First-principles data

Crystal, Symmetry, Theory, Direct optical absorption onset E_onset at 1 μm⁻¹ [eV], Calculated onset–gap separation (E_onset − E_gap) [eV], Direct optical absorption onset E_onset at 10 μm⁻¹ [eV], Direct-transition absorption coefficient α(589 nm) [per μm], Ideal solar cell efficiency for a 0.5 μm thick absorber with direct absorption only [%]
NaSrCuS2, P2/c, r2SCAN shifted to the HSE06 gap, 3.93, 0.53, 4.24, 0.00, 0.1
C2H6N3O4PS, #9, r2SCAN+rVV10 shifted to the HSE06 gap, 4.94, 0.02, 4.97, 0.00, 0.0
Rb2LiBS3, C2, r2SCAN+rVV10 shifted to the HSE06 gap, 4.24, 0.16, 4.75, 0.00, 0.0
AgF6InPd, #102, r2SCAN shifted to the HSE06 gap, 2.95, 0.03, 2.98, 0.00, 4.3